Simulation summary

Ir3Ca2As4 in P4mm, +1.5% [001] uniaxial strain by r2SCAN meta-GGA -> computed band gap 0.00 eV